Relaxed structures from a DFT study of Mn on Ga's site in GaAl7N8 (Cm)

They can include metastable forms and reference structures, such as a clean host or a free molecule. Learned potentials proposed many of the starting structures, and made any amorphous part.

A periodic cell (Al56Ga7MnN64, atomic moments summing to 3.7 μB), relaxed in r2SCAN:
128
Lattice="-10.0192 -6.2314 0.0014 10.0192 -6.2314 -0.0014 -0.0004 -6.2314 10.7936" pbc="T T T"
N -1.903 -9.34 0.002
Al 0.005 -9.336 0.002
N 3.055 -9.344 -0.001
Ga 5.01 -9.344 -0.002
N -6.945 -6.232 0.004
Al -5.022 -6.231 0.002
N 3.115 -6.231 0.001
Al 5.02 -6.231 0.001
N 8.123 -6.234 -0.001
N -1.904 -3.124 0.001
Al 0.004 -3.127 0.001
N 3.055 -3.119 -0.001
Ga 5.01 -3.119 -0.001
Al -2.474 -10.89 0.915
Al 2.496 -10.897 0.913
Al -7.523 -7.797 0.915
N -4.404 -7.755 0.923
Al -2.507 -7.789 0.907
N 0.614 -7.81 0.922
Al 2.505 -7.783 0.906
N 5.646 -7.751 0.92
Al 7.544 -7.807 0.914
N -4.404 -4.708 0.923
Al -2.508 -4.675 0.907
N 0.614 -4.652 0.923
Al 2.504 -4.68 0.906
N 5.647 -4.712 0.919
N 0.606 -10.824 0.951
N 0.603 -1.638 0.951
Al -5 -10.908 2.701
N -1.896 -10.9 2.709
Al 0.005 -10.899 2.712
N 3.109 -10.91 2.703
Al 5.008 -10.907 2.702
Al -10.015 -7.796 2.715
N -6.911 -7.786 2.704
Al -5.011 -7.787 2.704
N -1.901 -7.794 2.7
Al 0.002 -7.791 2.701
N 3.117 -7.786 2.698
Al 5.019 -7.786 2.7
N 8.123 -7.796 2.708
N -1.901 -4.67 2.7
Al 0.002 -4.672 2.701
N 3.117 -4.677 2.697
Al -2.485 -12.463 3.601
N 0.592 -12.463 3.604
Al 2.494 -12.463 3.596
Al -7.499 -9.349 3.6
N -4.418 -9.347 3.598
Al -2.514 -9.346 3.597
N 0.626 -9.341 3.57
Al 2.521 -9.346 3.599
N 5.601 -9.348 3.597
Al 7.505 -9.349 3.596
N -4.385 -6.232 3.561
Al -2.487 -6.232 3.598
N 0.593 -6.231 3.597
Al 2.498 -6.232 3.592
N 5.638 -6.231 3.562
N 0.626 -3.122 3.57
N -1.903 -12.463 5.402
Al 0.005 -12.462 5.403
N 3.054 -12.463 5.396
Ga 5.007 -12.462 5.396
N -6.911 -9.345 5.402
Al -5.006 -9.347 5.4
N -1.96 -9.35 5.396
Ga -0.004 -9.349 5.397
N 3.108 -9.349 5.4
Al 5.013 -9.346 5.399
N 8.059 -9.345 5.395
Ga 10.015 -9.344 5.396
N -1.904 -6.232 5.401
Al 0.006 -6.231 5.399
N 3.05 -6.231 5.395
Ga 5.004 -6.231 5.396
Al -2.503 -14.016 6.305
N 0.615 -13.987 6.324
Al 2.509 -14.022 6.305
Al -7.516 -10.9 6.303
N -4.397 -10.873 6.323
Al -2.504 -10.91 6.305
N 0.615 -10.938 6.323
Al 2.509 -10.903 6.305
N 5.625 -10.872 6.321
Al 7.518 -10.907 6.301
N -4.394 -7.821 6.321
Al -2.501 -7.788 6.302
N 0.612 -7.763 6.312
Al 2.504 -7.794 6.302
N 5.622 -7.82 6.321
N 0.612 -4.699 6.311
N -1.9 -14.015 8.099
Al 0.001 -14.016 8.099
N 3.119 -14.022 8.1
Al -10.016 -10.899 8.092
N -6.912 -10.899 8.099
Al -5.013 -10.903 8.099
N -1.9 -10.912 8.099
Al 0.001 -10.909 8.099
N 3.118 -10.904 8.1
Al 5.019 -10.903 8.1
N 8.122 -10.903 8.094
Al -5 -7.791 8.101
N -1.898 -7.792 8.095
Al 0.003 -7.794 8.091
N 3.107 -7.795 8.098
Al 5.007 -7.791 8.098
N 0.616 -6.23 8.902
Al -2.488 -15.576 8.994
N 0.593 -15.573 8.993
Al 2.496 -15.575 8.99
Al -7.512 -12.463 8.983
N -4.426 -12.463 8.998
Al -2.519 -12.463 8.992
N 0.626 -12.463 8.958
Al 2.522 -12.463 8.994
N 5.624 -12.463 9.001
Al 7.531 -12.464 8.975
Al -2.488 -9.351 8.994
N 0.593 -9.352 8.993
Al 2.496 -9.35 8.991
N -4.384 -9.349 8.959
N 5.635 -9.345 8.958
Mn -9.994 -12.465 10.793
N -1.963 -12.463 10.791
Ga -0.008 -12.463 10.791

A periodic cell (Al56Ga7MnN64, charge -1, atomic moments summing to 4.5 μB), relaxed in r2SCAN:
128
Lattice="-10.0192 -6.2314 0.0014 10.0192 -6.2314 -0.0014 -0.0004 -6.2314 10.7936" pbc="T T T"
Al 0.011 -9.354 0.013
N -1.905 -9.344 0.004
N -6.908 -6.232 0.004
Al -5.01 -6.231 0.004
N 3.117 -6.232 0.001
Al 5.039 -6.231 0.003
Ga -5.014 -3.119 0
N -1.906 -3.12 0.004
Al 0.011 -3.109 0.013
Ga 5.005 -3.112 -0.001
Al -2.509 -10.909 0.904
Al 2.493 -10.904 0.911
Al -7.526 -7.791 0.912
N -4.391 -7.753 0.926
Al -2.499 -7.794 0.906
N 0.615 -7.806 0.921
Al 2.51 -7.788 0.903
N 5.607 -7.772 0.933
Al 7.51 -7.786 0.903
N -4.391 -4.709 0.926
Al -2.499 -4.669 0.906
N 0.615 -4.656 0.921
Al 2.51 -4.675 0.903
N 5.607 -4.69 0.933
N 0.647 -10.788 0.976
N 0.647 -1.675 0.976
Al -5.015 -10.903 2.704
N -1.904 -10.901 2.706
Al 0.005 -10.899 2.695
N 3.125 -10.911 2.708
N -6.894 -7.784 2.71
Al -5.003 -7.786 2.705
N -1.896 -7.795 2.701
Al 0.008 -7.795 2.701
N 3.103 -7.788 2.706
Al 5.004 -7.791 2.703
N 8.116 -7.794 2.705
Al -5.003 -4.677 2.704
N -1.896 -4.668 2.701
Al 0.008 -4.668 2.701
N 3.104 -4.675 2.706
Al 0.005 -1.564 2.694
Al -2.489 -12.463 3.594
N 0.594 -12.463 3.603
Al 2.496 -12.463 3.591
Al -2.511 -9.351 3.594
Al 2.515 -9.354 3.598
Al -7.504 -9.341 3.6
N -4.416 -9.347 3.601
N 0.621 -9.344 3.577
N 5.603 -9.347 3.6
Al 7.508 -9.344 3.593
N -4.372 -6.231 3.563
Al -2.476 -6.232 3.598
N 0.591 -6.231 3.6
Al 2.492 -6.232 3.596
N 5.628 -6.231 3.561
N 0.621 -3.119 3.578
N -1.902 -12.463 5.4
Al 0.006 -12.462 5.396
N 3.055 -12.463 5.396
N -6.91 -9.346 5.402
Al -5.005 -9.346 5.399
N -1.961 -9.349 5.397
Ga -0.006 -9.347 5.398
N 3.109 -9.349 5.401
Al 5.014 -9.347 5.398
N 8.058 -9.346 5.396
Ga 10.013 -9.346 5.397
Ga -5.011 -6.231 5.395
N -1.903 -6.231 5.402
Al 0.007 -6.231 5.404
N 3.049 -6.232 5.399
Ga 5.004 -6.231 5.398
Al -2.501 -14.017 6.304
N 0.612 -13.986 6.322
Al 2.505 -14.023 6.304
Al -7.516 -10.9 6.31
N -4.393 -10.872 6.321
Al -2.5 -10.909 6.304
N 0.612 -10.939 6.321
Al 2.505 -10.903 6.304
N 5.623 -10.871 6.318
Al 7.519 -10.908 6.306
N -4.396 -7.822 6.319
Al -2.5 -7.787 6.307
N 0.612 -7.767 6.31
Al 2.503 -7.795 6.309
N 5.626 -7.82 6.319
N 0.612 -4.695 6.31
Al -5.003 -14.025 8.101
N -1.895 -14.015 8.098
Al 0.007 -14.021 8.101
N 3.109 -14.028 8.095
N -6.894 -10.895 8.097
Al -5.003 -10.901 8.101
N -1.895 -10.911 8.098
Al 0.007 -10.905 8.101
N 3.109 -10.899 8.095
Al 5.009 -10.902 8.097
N 8.117 -10.908 8.094
Al -5.01 -7.792 8.098
N -1.902 -7.787 8.095
Al 0.006 -7.775 8.1
N 3.126 -7.8 8.096
Al 0.006 -4.688 8.1
N 0.663 -6.232 8.857
Al -2.48 -15.582 8.997
N 0.591 -15.576 8.993
Al 2.494 -15.583 8.991
Al -7.508 -12.463 8.989
N -4.414 -12.463 8.995
Al -2.513 -12.463 8.992
N 0.629 -12.463 8.956
Al 2.529 -12.463 8.994
N 5.584 -12.463 8.978
Al 7.498 -12.463 8.996
N -4.378 -9.346 8.957
Al -2.48 -9.344 8.997
N 0.592 -9.35 8.993
Al 2.494 -9.343 8.991
N 5.641 -9.348 8.956
N 3.06 -15.578 10.786
N -1.958 -12.463 10.791
Ga -0.002 -12.463 10.792
N 7.942 -12.463 10.79
Mn 10.006 -12.463 10.791
N 3.06 -9.348 10.786

A periodic cell (Al56Ga7MnN64, charge +1, atomic moments summing to 2.8 μB), relaxed in r2SCAN:
128
Lattice="-10.0192 -6.2314 0.0014 10.0192 -6.2314 -0.0014 -0.0004 -6.2314 10.7936" pbc="T T T"
N 3.047 -9.353 0.007
N -1.895 -9.349 0.003
Ga 5.015 -9.342 0
N -1.958 -6.231 0.002
Ga -0.005 -6.231 0
N 3.113 -6.231 0.007
Al 5.016 -6.231 0
N -1.894 -3.113 0.002
N 3.047 -3.111 0.005
Ga 5.016 -3.12 -0.001
Al -2.473 -10.886 0.924
N 0.594 -10.934 0.939
Al 2.539 -10.915 0.915
Al -7.478 -7.778 0.914
N -4.399 -7.757 0.924
Al -2.502 -7.789 0.911
N 0.616 -7.834 0.923
Al 2.509 -7.785 0.911
Al 7.546 -7.807 0.92
N 5.656 -7.744 0.917
N -4.399 -4.704 0.924
Al -2.502 -4.673 0.91
Al 2.509 -4.678 0.91
N 5.656 -4.717 0.917
N 0.616 -4.625 0.921
N 0.596 -1.523 0.928
Al -0.003 -14.007 2.739
Al -4.996 -10.91 2.703
N -1.892 -10.903 2.71
Al -0.004 -10.913 2.745
N 3.11 -10.913 2.703
N -6.91 -7.782 2.702
Al -5.003 -7.786 2.706
N -1.898 -7.794 2.702
Al 0.001 -7.792 2.702
N 3.123 -7.786 2.697
Al 5.023 -7.784 2.702
N 8.128 -7.79 2.707
Al -5.003 -4.675 2.706
N -1.898 -4.668 2.701
Al 0.001 -4.669 2.7
N 3.122 -4.677 2.696
Al -2.491 -12.462 3.61
N 0.597 -12.462 3.62
Al 2.501 -12.463 3.606
Al -7.489 -9.35 3.598
Al 7.504 -9.35 3.596
N -4.418 -9.347 3.597
Al -2.516 -9.343 3.598
N 0.632 -9.349 3.555
Al 2.53 -9.344 3.598
N 5.603 -9.347 3.596
N -4.386 -6.231 3.564
Al -2.489 -6.231 3.597
N 0.595 -6.23 3.588
Al 2.502 -6.231 3.589
N 5.639 -6.231 3.564
N 0.631 -3.11 3.551
Ga -0.002 -15.572 5.393
N -1.901 -12.463 5.406
Al 0.005 -12.463 5.42
N 3.056 -12.464 5.4
Ga 5.008 -12.462 5.4
Ga -0.003 -9.354 5.394
N -6.912 -9.346 5.399
Al -5.006 -9.347 5.4
N -1.956 -9.35 5.394
N 3.108 -9.349 5.398
Al 5.014 -9.346 5.399
N 8.064 -9.345 5.392
N -1.9 -6.232 5.398
Al 0.006 -6.232 5.389
N 3.052 -6.232 5.392
Ga 5.005 -6.231 5.398
Al -2.502 -14.018 6.307
N 0.619 -13.991 6.329
Al 2.514 -14.024 6.309
Al -7.51 -10.902 6.297
N -4.397 -10.872 6.323
Al -2.503 -10.908 6.307
N 0.62 -10.936 6.328
Al 2.515 -10.902 6.308
N 5.627 -10.872 6.322
Al 7.517 -10.906 6.293
N -4.394 -7.821 6.322
Al -2.504 -7.788 6.294
N 0.616 -7.76 6.307
Al 2.51 -7.794 6.295
N 5.623 -7.821 6.321
N 0.615 -4.704 6.309
N -1.898 -14.019 8.102
Al 0.001 -14.018 8.102
N 3.12 -14.024 8.105
N -6.916 -10.903 8.098
Al -5.009 -10.904 8.098
N -1.898 -10.909 8.101
Al 0.001 -10.911 8.101
N 3.121 -10.905 8.105
Al 5.022 -10.904 8.1
N 8.125 -10.904 8.09
Al 10.016 -10.89 8.073
Al -4.998 -7.791 8.102
N -1.895 -7.793 8.091
Al -0.005 -7.81 8.07
N 3.105 -7.794 8.096
Al 5.011 -7.791 8.096
N 0.6 -6.239 8.943
Al -2.491 -15.576 8.992
N 0.597 -15.586 8.996
Al 2.503 -15.577 8.991
Al -7.485 -12.465 8.981
N -4.42 -12.463 8.994
Al -2.512 -12.464 8.991
N 0.629 -12.464 8.962
Al 2.524 -12.464 8.997
N 5.635 -12.463 9.006
Al 7.535 -12.464 8.96
Al -2.492 -9.352 8.991
Al 2.504 -9.351 8.989
N -4.386 -9.35 8.961
N 0.598 -9.343 8.993
N 5.634 -9.345 8.96
Al -0.001 -15.573 10.782
Mn -9.961 -12.458 10.775
N -6.921 -12.462 10.789
Al -4.996 -12.462 10.791
N 8.193 -12.462 10.784
Al -0.001 -9.351 10.777

A periodic cell (Al28Ga3MnN32, charge +2, net moment 2 μB), relaxed in HSE06:
64
Lattice="-5.0094 -6.2314 -5.3961 5.0094 -6.2314 5.3961 -5.0098 -6.2314 5.3975" pbc="T T T"
Al -5.03 -7.766 -2.66
N -4.393 -9.33 -1.856
Al -2.497 -9.338 -1.811
N -4.415 -6.231 -1.79
Al -2.507 -6.229 -1.805
Al -2.497 -3.122 -1.812
Mn -10 -12.461 0.005
N -6.969 -9.357 0.002
Ga -5.004 -9.34 -0.005
N -1.906 -9.338 -0.006
N -1.954 -6.23 -0.007
Ga -0.006 -6.229 -0.001
N -1.906 -3.121 -0.008
N 0.575 -1.479 0.85
N 0.573 -10.98 0.851
Al -7.456 -10.92 0.895
N -4.364 -10.938 0.906
Al -2.482 -10.859 0.923
Al -2.498 -7.779 0.907
N 0.615 -7.838 0.919
N -4.394 -7.748 0.94
Al -2.497 -4.679 0.906
N 0.615 -4.621 0.919
N -6.915 -14.014 2.687
Al -5 -14.009 2.69
N -1.899 -14.023 2.703
N -6.915 -10.909 2.685
Al -5.001 -10.913 2.691
N -1.9 -10.9 2.703
Al -0.021 -10.925 2.738
Al -5.03 -7.83 2.696
N -1.909 -7.781 2.709
Al 0.004 -7.792 2.698
N -1.908 -4.678 2.708
Al 0.005 -4.667 2.697
N 0.617 -9.361 3.541
Al 2.513 -6.229 3.545
N -4.415 -15.571 3.592
Al -2.509 -15.581 3.594
N -4.393 -12.461 3.559
Al -2.501 -12.462 3.603
N -4.414 -9.351 3.592
Al -2.509 -9.341 3.594
Al -2.435 -6.229 3.61
N 0.621 -6.23 3.595
N -4.429 -6.231 3.696
Al -5.031 -15.546 5.36
N -1.911 -12.461 5.399
Al -0.007 -12.461 5.412
Al -5.032 -9.376 5.36
Ga 0.005 -9.351 5.392
N -1.96 -9.334 5.399
N -1.875 -6.23 5.396
Al 0.031 -6.23 5.389
N 3.221 -6.229 5.394
Al -2.499 -14.018 6.296
Al -2.498 -10.904 6.297
N 0.615 -10.943 6.337
Al -2.445 -7.771 6.293
N 0.647 -7.753 6.302
Al 2.529 -7.833 6.319
N -1.899 -14.02 8.099
N -1.898 -10.902 8.1
Al -0.019 -10.861 8.093

A periodic cell (Al28Ga3MnN32, charge +1, net moment 3 μB), relaxed in HSE06 with forces of up to 0.11 eV/Å left:
64
Lattice="-5.0094 -6.2314 -5.3961 5.0094 -6.2314 5.3961 -5.0098 -6.2314 5.3975" pbc="T T T"
Al -5.021 -7.773 -2.66
N -4.388 -9.34 -1.845
Al -2.49 -9.341 -1.807
N -4.412 -6.229 -1.782
Al -2.507 -6.23 -1.798
Al -2.489 -3.118 -1.806
N -6.972 -9.36 0.002
Ga -5.008 -9.353 -0.005
N -1.902 -9.345 -0.003
Al -5.009 -6.23 0.014
N -1.952 -6.229 0.001
Ga -0.004 -6.23 0
N -1.901 -3.114 -0.003
Al -7.483 -10.917 0.911
N -4.367 -10.944 0.911
Al -2.474 -10.881 0.92
N 0.587 -10.943 0.924
N -4.395 -7.765 0.915
Al -2.499 -7.789 0.903
N 0.614 -7.837 0.914
Al -2.5 -4.67 0.904
N 0.614 -4.623 0.915
N 0.586 -1.517 0.925
N -6.907 -14.011 2.697
Al -4.998 -14.013 2.695
N -1.901 -14.024 2.712
N -6.907 -10.911 2.698
Al -4.997 -10.909 2.695
N -1.901 -10.898 2.712
Al -0.011 -10.918 2.736
Al -5.017 -7.804 2.682
N -1.898 -7.787 2.7
Al 0.009 -7.792 2.697
N -1.899 -4.673 2.702
Al 0.009 -4.668 2.697
N -4.417 -6.229 3.55
N -4.416 -15.579 3.592
Al -2.512 -15.584 3.593
N -4.389 -12.461 3.562
Al -2.494 -12.461 3.605
N 0.622 -9.351 3.552
N -4.416 -9.344 3.592
Al -2.511 -9.337 3.594
Al -2.484 -6.23 3.579
N 0.617 -6.23 3.597
Al 2.522 -6.23 3.555
Al -5.019 -15.577 5.378
N -1.908 -12.461 5.402
Al -5.018 -9.345 5.378
N -1.963 -9.331 5.399
Ga 0.002 -9.338 5.391
Mn -4.972 -6.23 5.382
N -1.91 -6.229 5.386
Al 0.01 -6.23 5.39
N 3.173 -6.23 5.385
Al -2.5 -14.02 6.295
Al -2.5 -10.903 6.295
N 0.614 -10.926 6.311
Al -2.474 -7.774 6.306
Al 2.535 -7.81 6.316
N 0.642 -7.746 6.307
N -1.9 -14.024 8.09
N -1.901 -10.898 8.09
Al -0.009 -10.887 8.077

A periodic cell (Al28Ga3MnN32, net moment 4 μB), relaxed in HSE06 with forces of up to 0.11 eV/Å left:
64
Lattice="-5.0094 -6.2314 -5.3961 5.0094 -6.2314 5.3961 -5.0098 -6.2314 5.3975" pbc="T T T"
Al -5.007 -7.793 -2.686
N -4.383 -9.353 -1.832
Al -2.486 -9.345 -1.804
N -4.415 -6.229 -1.798
Al -2.512 -6.23 -1.807
Al -2.486 -3.114 -1.804
N -6.963 -9.35 -0.002
Ga -5.008 -9.354 -0.003
N -1.903 -9.339 -0.002
Al -5.003 -6.23 0.004
N -1.959 -6.23 -0.004
Ga -0.006 -6.229 -0.005
N -1.903 -3.122 -0.003
Al -7.519 -10.899 0.911
N -4.375 -10.942 0.917
Al -2.476 -10.888 0.911
N 0.61 -10.826 0.944
N -4.395 -7.767 0.91
Al -2.501 -7.79 0.903
N 0.617 -7.809 0.912
Al -2.502 -4.67 0.904
N 0.616 -4.649 0.912
N 0.602 -1.631 0.945
N -6.906 -14.014 2.699
Al -5.001 -14.016 2.697
N -1.899 -14.024 2.708
N -6.905 -10.908 2.7
Al -5 -10.906 2.696
N -1.898 -10.898 2.708
Al 0.005 -10.897 2.706
Al -5.005 -7.79 2.692
N -1.892 -7.79 2.699
Al 0.013 -7.788 2.695
N -1.892 -4.669 2.7
Al 0.012 -4.672 2.695
N -4.389 -6.228 3.502
N -4.413 -15.573 3.593
Al -2.509 -15.58 3.592
N -4.384 -12.461 3.557
Al -2.485 -12.461 3.599
N -4.413 -9.349 3.593
Al -2.509 -9.341 3.592
N 0.626 -9.339 3.565
Al -2.495 -6.229 3.58
N 0.61 -6.23 3.599
Al 2.518 -6.231 3.577
Al -5.005 -15.57 5.396
N -1.901 -12.46 5.399
Al -5.007 -9.353 5.395
N -1.956 -9.34 5.395
Ga 0 -9.336 5.393
Mn -4.996 -6.234 5.396
N -1.921 -6.23 5.395
Al 0.002 -6.23 5.395
N 3.114 -6.234 5.397
Al -2.499 -14.017 6.296
Al -2.5 -10.905 6.297
N 0.613 -10.924 6.306
Al -2.51 -7.79 6.307
Al 2.531 -7.806 6.307
N 0.632 -7.749 6.314
N -1.898 -14.019 8.091
N -1.899 -10.903 8.092
Al 0.004 -10.899 8.087

A periodic cell (Al28Ga3MnN32, charge -1, net moment 5 μB), relaxed in HSE06 with forces of up to 0.12 eV/Å left:
64
Lattice="-5.0094 -6.2314 -5.3961 5.0094 -6.2314 5.3961 -5.0098 -6.2314 5.3975" pbc="T T T"
Al -4.995 -7.797 -2.703
N -4.38 -9.357 -1.826
Al -2.483 -9.347 -1.801
N -4.416 -6.23 -1.795
Al -2.513 -6.23 -1.803
Al -2.484 -3.112 -1.802
Ga -5.014 -9.351 -0.003
N -6.958 -9.343 -0.009
N -1.903 -9.343 0.001
Al -5.001 -6.23 0.004
N -1.96 -6.229 0.002
Ga -0.007 -6.23 -0.007
N -1.903 -3.116 0
Al -7.509 -10.904 0.91
N -4.404 -10.923 0.933
Al -2.501 -10.908 0.899
N -4.395 -7.768 0.905
Al -2.502 -7.796 0.905
N 0.616 -7.805 0.905
Al -2.502 -4.663 0.906
N 0.616 -4.654 0.904
N 0.661 -10.784 0.974
N 0.66 -1.676 0.974
N -6.897 -14.012 2.715
Al -5.004 -14.023 2.707
N -1.896 -14.024 2.703
N -6.897 -10.91 2.715
Al -5.004 -10.9 2.706
N -1.897 -10.898 2.703
Al 0.014 -10.894 2.692
Al -4.998 -7.775 2.696
N -1.885 -7.8 2.694
Al 0.01 -7.792 2.687
N -1.885 -4.659 2.695
Al 0.01 -4.667 2.687
N -4.337 -6.229 3.445
N -4.412 -15.578 3.597
Al -2.508 -15.577 3.589
N -4.378 -12.461 3.557
Al -2.476 -12.461 3.592
N -4.412 -9.345 3.597
Al -2.509 -9.344 3.588
N 0.628 -9.334 3.571
Al -2.484 -6.23 3.586
N 0.58 -6.229 3.573
Al 2.491 -6.23 3.594
Al -4.998 -15.588 5.409
N -1.9 -12.461 5.397
Al -4.999 -9.334 5.408
N -1.95 -9.348 5.387
Ga -0.005 -9.34 5.393
N -1.884 -6.23 5.397
Al 0.035 -6.23 5.395
N 2.935 -6.23 5.39
Al -2.5 -14.018 6.296
Al -2.5 -10.904 6.297
N 0.614 -10.923 6.3
Al -2.501 -7.787 6.307
N 0.604 -7.768 6.33
Al 2.507 -7.783 6.295
N -1.899 -14.017 8.089
N -1.9 -10.905 8.09
Al 0.011 -10.915 8.092
Mn -0.004 -12.461 10.785

A periodic cell (Al28Ga3MnN32, charge +4), relaxed in HSE06 with forces of up to 0.23 eV/Å left:
64
Lattice="-5.0094 -6.2314 -5.3961 5.0094 -6.2314 5.3961 -5.0098 -6.2314 5.3975" pbc="T T T"
Al -5.039 -7.763 -2.612
N -4.394 -9.327 -1.857
Al -7.517 -9.358 -1.796
Al -2.503 -9.334 -1.814
N -4.406 -6.23 -1.789
Al -2.5 -6.231 -1.801
Al -2.502 -3.125 -1.812
N -6.858 -12.461 0.002
N -6.974 -9.36 0.004
Ga -5.004 -9.341 -0.01
N -1.904 -9.334 -0.006
N -1.949 -6.229 -0.007
Ga -0.008 -6.23 0.001
N -1.903 -3.126 -0.005
N 0.534 -11.065 0.8
N 0.53 -1.389 0.797
Al -7.39 -10.925 0.895
N -4.359 -10.936 0.903
N -4.404 -7.751 0.943
Al -2.508 -7.763 0.909
N 0.609 -7.842 0.925
Al -2.509 -4.697 0.91
N 0.607 -4.618 0.925
Al -2.502 -10.804 0.955
N -6.918 -14.015 2.682
Al -4.998 -13.993 2.692
N -1.892 -14.024 2.704
N -6.918 -10.908 2.684
Al -4.998 -10.928 2.69
N -1.892 -10.898 2.703
Al -5.045 -7.878 2.675
N -1.916 -7.78 2.708
Al 0.004 -7.8 2.698
N -1.916 -4.68 2.709
Al 0.003 -4.66 2.698
Al -0.03 -10.928 2.786
N 0.617 -9.363 3.539
Al 2.491 -6.229 3.479
N -4.409 -15.566 3.591
N -4.393 -12.46 3.567
Al -2.508 -12.461 3.604
N -4.408 -9.357 3.592
Al -2.507 -9.333 3.601
Al -2.362 -6.23 3.616
N 0.624 -6.23 3.59
N -4.468 -6.231 3.796
Al -5.043 -15.506 5.336
Al -5.043 -9.415 5.336
Mn -5.01 -18.688 5.393
N -1.913 -12.462 5.397
Al -0.011 -12.461 5.42
Ga 0.005 -9.351 5.385
N -1.965 -9.33 5.401
Al 0.057 -6.229 5.385
N 3.32 -6.231 5.393
Al -2.508 -14.018 6.284
Al -2.509 -10.905 6.283
N 0.604 -10.94 6.34
Al -2.385 -7.766 6.29
N 0.648 -7.756 6.3
Al 2.506 -7.888 6.353
N -1.897 -14.022 8.098
N -1.898 -10.9 8.096
Al -0.036 -10.815 8.072

A periodic cell (Al28Ga3MnN32, charge -2, net moment 4 μB), relaxed in HSE06 with forces of up to 0.14 eV/Å left:
64
Lattice="-5.0094 -6.2314 -5.3961 5.0094 -6.2314 5.3961 -5.0098 -6.2314 5.3975" pbc="T T T"
Al -4.985 -7.776 -2.725
N -4.39 -9.351 -1.84
Al -7.503 -9.334 -1.813
Al -2.496 -9.348 -1.806
N -4.414 -6.229 -1.764
Al -2.514 -6.229 -1.793
Al -2.485 -3.114 -1.79
N -6.942 -9.351 -0.013
Ga -5.004 -9.349 -0.013
N -1.942 -9.323 0
Ga -0.008 -6.253 -0.006
N -1.965 -6.225 0.011
N -1.908 -3.125 0.01
Al 0.01 -3.081 0.012
Al -7.483 -10.91 0.923
N -4.404 -10.921 0.932
Al -2.495 -10.906 0.884
N -4.402 -7.776 0.906
Al -2.508 -7.79 0.912
N 0.6 -7.847 0.881
Al -2.524 -4.666 0.928
N 0.606 -4.656 0.885
N 0.647 -1.643 0.954
N 0.72 -10.775 1.055
N -6.901 -14.007 2.713
Al -5 -14.01 2.698
N -1.879 -14.014 2.699
N -6.881 -10.911 2.734
Al -4.996 -10.901 2.709
N -1.894 -10.9 2.701
Al 0.022 -10.898 2.72
Al -4.999 -7.793 2.693
N -1.865 -7.813 2.69
Al 0.021 -7.816 2.67
N -1.87 -4.657 2.701
Al 0.019 -4.668 2.672
N -4.277 -6.292 3.404
N -4.369 -15.523 3.564
N -4.374 -12.455 3.555
Al -2.474 -12.465 3.589
N -4.408 -9.353 3.595
Al -2.506 -9.343 3.584
N 0.63 -9.338 3.603
Al -2.456 -6.242 3.584
N 0.578 -6.238 3.553
Al 2.494 -6.223 3.594
Mn -5.056 -18.503 5.277
Al -5.026 -15.716 5.349
N -1.91 -12.465 5.397
Al 0.001 -12.457 5.433
Ga -0.009 -9.351 5.429
N -1.956 -9.34 5.383
N -1.857 -6.229 5.395
Al 0.058 -6.234 5.386
N 2.893 -6.243 5.393
Al -2.52 -14.036 6.283
Al -2.512 -10.9 6.283
Al -2.523 -7.77 6.298
N 0.607 -7.765 6.327
Al 2.514 -7.788 6.298
N 0.592 -10.927 6.355
N -1.908 -14.023 8.083
N -1.944 -10.9 8.065
Al -0.021 -10.93 8.235

A periodic cell (Al28Ga3MnN32, charge -4, net moment 2 μB), relaxed in HSE06:
64
Lattice="-5.0094 -6.2314 -5.3961 5.0094 -6.2314 5.3961 -5.0098 -6.2314 5.3975" pbc="T T T"
Al -4.982 -7.774 -2.706
Al -7.499 -9.365 -1.823
N -4.39 -9.323 -1.796
Al -2.507 -9.33 -1.802
Al -2.524 -6.23 -1.78
Al -2.507 -3.13 -1.802
N -4.424 -6.23 -1.742
N -6.784 -12.461 0.032
N -6.957 -9.371 -0.03
Ga -5.02 -9.318 0.035
N -1.958 -9.312 0.016
N -1.984 -6.23 0.021
Ga -0.026 -6.23 -0.011
N -1.958 -3.148 0.016
N -2.22 -12.461 0.09
N 0.572 -7.851 0.835
N 0.572 -4.608 0.834
Al -7.515 -10.934 0.905
N -4.409 -10.897 0.944
Al -2.506 -10.883 0.914
N 0.684 -10.837 1.007
N -4.44 -7.754 0.982
Al -2.541 -7.778 0.955
Al -2.54 -4.681 0.955
N 0.684 -1.622 1.007
N -6.89 -13.992 2.73
Al -4.999 -14.026 2.708
N -1.879 -14.024 2.712
N -6.89 -10.93 2.73
Al -4.999 -10.896 2.708
N -1.879 -10.898 2.712
Al 0.028 -10.917 2.69
N -1.787 -7.825 2.681
Al 0.096 -7.817 2.658
N -1.787 -4.634 2.681
Al 0.096 -4.643 2.658
Al -5.08 -7.695 2.91
N -4.037 -6.23 3.402
N -4.379 -12.461 3.548
N 0.623 -6.23 3.544
N -4.368 -15.541 3.564
Al -2.481 -12.461 3.577
N -4.368 -9.382 3.564
N 0.619 -9.368 3.601
Al -2.49 -9.326 3.573
Al -2.283 -6.23 3.599
Al 2.675 -6.23 3.605
Al -5.043 -15.755 5.336
Al -5.042 -9.168 5.337
N -1.931 -12.461 5.386
Ga -0.011 -9.373 5.431
N -1.948 -9.32 5.366
Al 0.15 -6.23 5.388
Al -0.014 -12.461 5.468
Al -2.559 -14.057 6.244
Al -2.559 -10.866 6.244
Al -2.506 -7.757 6.302
N 0.601 -7.794 6.34
Al 2.504 -7.807 6.311
N 0.57 -10.937 6.378
N -2.021 -14.101 8.002
N -2.021 -10.821 8.002
Al -0.071 -10.996 8.306
Mn -0.233 -12.461 10.374
